Calculated properties

[PBEsol (partly with r2SCAN force constants) + T-matrix and Boltzmann transport] α-GaN, F dopant on a N site (F(N)), charge +2, defect conc. 1E20 cm-3, w/o free-carrier scattering (remark: the same calculation in r2SCAN missed its lab check on dopants that give free carriers; the defect's scattering is probably a little low): mean phonon-defect scattering rate (1 THz) = 0.061 ns⁻¹, mean phonon-defect scattering rate (1.5 THz) = 0.37 ns⁻¹, mean phonon-defect scattering rate (2 THz) = 1.6 ns⁻¹, mean phonon-defect scattering rate (3 THz) = 57 ns⁻¹, mean phonon-defect scattering rate (4 THz) = 73 ns⁻¹, mean phonon-defect scattering rate (6 THz) = 71 ns⁻¹
[HSE06] tetragonal (P42/nmc) HfO2:Yb with Yb at a cation-site fraction of 18.8% and compensating V_O at an O-site fraction of 4.69%, fully relaxed Hf26Yb6O61 supercell, one special quasi-random structure (remark: the same calculation in r2SCAN+rVV10 missed its lab check; the tetragonal cell is distorted, and is tetragonal only on average; nearer to cubic than to tetragonal): mean static permittivity (at fixed strain) = 27.5, lowest principal static permittivity (at fixed strain) = 23.3, middle principal static permittivity (at fixed strain) = 28.2, highest principal static permittivity (at fixed strain) = 31.1
[HSE06] As dangling bond (backed by one As, one Ga and one In) with added H near the interface of Al2O3 on As-terminated In0.5Ga0.5As(001), 0.9 Å below the upper Al2O3/As-terminated In0.5Ga0.5As(001) interface (interface 1), in the In0.5Ga0.5As (remark: one site in one model; shallow levels aren't counted; a lower structure may be missing): stable charge across the gap of In0.5Ga0.5As = 0.00 e
[r2SCAN+rVV10] β-Si3N4(0001) with 6.0 OH and 6.0 NH per nm², carrying the product of Ru(dmbd)(CO)3 → Ru(dmbd)(CO)2* + CO, H2 adsorbed, surface cell area 1.50 nm² (remark: the slab has a lower form): shortest distance from the molecule's H to the surface's O = 2.69 Å, net Bader charge of the adsorbed molecule = 0.00 e
[r²SCAN] c-Si (Fd-3m) at a substitutional Sb doping level of 9.2×10²⁰ cm⁻³ (atomic fraction 1.85%), neutral dopants in a periodic supercell, undoped r2SCAN lattice parameters, without SOC (remark: not checked against measurements): Fermi level above the conduction band edge (undoped host with as many electrons in rigid bands) = 0.260 eV, density of states at the Fermi level (undoped host with as many electrons in rigid bands) = 6.4e+21 per eV per cm³
[ωB97M-V//ωB97X-D3(BJ)] the gas-phase dissociation Ta(NtBu)(OH)2⁺ → Ta(NtBu)(OH) + OH⁺ (remark: not checked against measurements; spin-contaminated): dissociation energy at 0 K = 11.50 eV
[non-spin-polarized r2SCAN+rVV10//rev-vdW-DF2] the reaction Al(CH3)2Cl* → Al(CH3)2* + Cl* on Rh(211) (remark: the same calculation in rev-vdW-DF2 missed its lab check; these minima needn't be the lowest): forward barrier from the local minimum just before the transition state = 0.056 eV, reverse barrier from the local minimum just after the transition state = 0.153 eV
[harmonic transition-state theory on RPBE//rev-vdW-DF2] CHCHC* → CHC* + CH* on Ni(111): log10 of the forward rate constant in s⁻¹ (200 °C) = 3.3, log10 of the forward rate constant in s⁻¹ (300 °C) = 5.1, log10 of the forward rate constant in s⁻¹ (400 °C) = 6.3, log10 of the backward rate constant in s⁻¹ (300 °C, per site at unit coverages) = 4.1
[B3LYP-D4/C-PCM with 12 explicit outer waters] [MoO2(C2H4NO2)(OH)(H2O)](aq), octahedral, singlet, ligand bound by 1 amine N and 1 carboxyl O; ligand, in any protonation state: glycinate: number of hydrogen bonds accepted from the outer waters = 6
[PBEsol on HSE06 geometries] SiO2 on (001) silicon (model 3), Si dangling bond (backed by three Si, a centre of the Pb family) (charge 0; spin moment 1 μB; 0.9 Å into the Si from the interface; nearest its centre are Si at 0.0 Å, Si at 2.3 Å and Si at 2.3 Å) in a stack (remark: atoms' shifts narrowly missed their lab check; one small model of the interface): initial-state Si 2p binding-energy shift caused by the defect (one atom 0.0 Å from the defect's centre) = 0.12 eV, initial-state Si 2p binding-energy shift caused by the defect (mean over 3 atoms 2.3 Å from the defect's centre) = 0.02 eV, initial-state O 1s binding-energy shift caused by the defect (one atom 3.1 Å from the defect's centre) = -0.01 eV, initial-state O 1s binding-energy shift caused by the defect (one atom 3.5 Å from the defect's centre) = 0.01 eV, initial-state Si 2p binding-energy shift caused by the defect (one atom 3.6 Å from the defect's centre) = -0.01 eV, initial-state O 1s binding-energy shift caused by the defect (one atom 3.7 Å from the defect's centre) = 0.02 eV
[HSE06] O interstitial in 4:1:1 (In:Ga:Zn) amorphous In-Ga-Zn oxide, peroxide dumbbell when relaxed at charge 0, O–In bonds of 2.15/2.37 Å at one end and 2.15/2.28/2.38 Å at the other (remark: a learned potential made the glass; not checked against measurements, and a related check on crystals missed; one site in one model): transition level above valence band (0/-2) = 1.76 eV
[rev-vdW-DF2] C2H6 adsorbed on Si-terminated PtSi(011) (axes b < a < c) (remark: this method missed its lab check): adsorption energy (negative if bound) = -0.24 eV, formation energy (against CH4(g) and H2(g)) = 0.48 eV
[rev-vdW-DF2] bare Ru(0001), ordered monolayer of the alkyne C8H6 (R-C≡CH → RCC* + ½ H2, R = phenyl), 3.17 molecules per nm², 1 per cell (remark: this kind of calculation missed its lab check; such changes were mostly too negative): change in work function on coating = -1.16 eV
[r2SCAN+rVV10] H-terminated Si(110) (one H per top-layer Si atom), AsH3 adsorbed, surface cell area 1.25 nm²: change in the cell's dipole moment on adsorption (positive if its positive end points outward) = 0.04 e Å, zero-point correction to the adsorption energy = 0.02 eV, harmonic entropy of adsorption (250 °C, 1 bar) = -108 J/(mol K)
[LAK on r2SCAN geometries] InGaZnO4 (space group R3m) doped with 3.1×10²¹ cm⁻³ Y on 25% of the Ga sites, crystalline, separate Ga and Zn layers, periodic dopants (q = 0), undoped r2SCAN cell, w/o SOC (remark: not checked against measurements): number of free carriers per dopant in the host's bands = 0.00
[r2SCAN+rVV10] perovskite (BaTiO3)_8 containing 3 substitutional Sn at Ti positions, single SQS, zero stress, space group Cm (remark: not checked against measurements): share of O in the valence band edge = 0.99, share of Ti in the conduction band edge = 0.86, share of O in the conduction band edge = 0.13